First-principles data

Within rev-vdW-DF2, the reaction HCHO* → CH₂* + O* on Ru(0001) precovered with 1.3 hfac per nm² (1.59 nm² cell, hfac: hexafluoroacetylacetonate) (remark: this method missed its lab check on clean surfaces' barriers) is found to have an ETS − EIS, with the adsorbed reactant as initial state of 0.88 eV and an Ea,rev (from separately adsorbed products) of 2.12 eV.